Simulation summary

Crystal; Symmetry; Functional; Calculated min. direct gap [eV]
SiGe; P-6m2; GW (G0W0 from PBE); 1.107